crystal  symmetry  method  remark  calculated band-gap energy [eV]
TiYSi  P4/nmm, tetragonal  DFT (PBEsol)  -  0.00
Mo5Ba6AsO24  P-1, triclinic  hybrid DFT (HSE06)  -  5.47
TaSrCs2O3F3  R3m, rhombohedral  hybrid DFT (HSE06)  -  6.56
Al8In10ZnSiP20  P1, triclinic  hybrid DFT (HSE06)  -  2.28
Cd3Zn7Al4Se15  P1  DFT (r2SCAN)  -  2.18
NdNiGe  Pnma  DFT (r2SCAN)  4f levels left out  0.00
BiAg2Br2F3  C2/m, monoclinic  hybrid DFT (HSE06)  -  2.99
Hf2Cu3NaO6  C2/m, monoclinic  hybrid DFT (HSE06)  -  3.68
TbPO4  P21/c  hybrid DFT (HSE06)  4f levels left out  7.80
V3ON3  I-4  DFT (r2SCAN)  -  0.00
Bi2MgTe4  C2/m  HSE06 with spin-orbit coupling  -  0.54
LaZnAsTe  P3m1  DD-RSH-CAM with spin-orbit coupling  -  0.85
Bi8As16O35  P1, triclinic  r2SCAN+rVV10  -  2.50
SrBaSb2O6  R3, rhombohedral  G0W0 with spin-orbit coupling  -  2.13
Ni3Ti  R-3m, rhombohedral  DFT (r2SCAN)  -  0.00
W2Ni2Pd3  Immm  DFT (r2SCAN)  -  0.00
Ac2Pb2O7  Fd-3m, cubic  hybrid DFT (HSE06)  -  1.83
La2GeSi3  Imm2, orthorhombic  hybrid DFT (HSE06)  -  0.00
Sr3N8  P4/mmm, tetragonal  hybrid DFT (HSE06)  -  1.14
Ga4AuNa3Si8O24  P2, monoclinic  DFT (r2SCAN)  -  2.73
ErOF  R-3m, rhombohedral  DFT (r2SCAN)  4f levels left out  5.73
NiCs2SiTe4  C2/c, monoclinic  hybrid DFT (HSE06)  -  1.88
NbAlSe2I5  C2/m, monoclinic  hybrid DFT (HSE06)  -  1.93
La2W2O9  P-1  hybrid DFT (HSE06)  -  4.51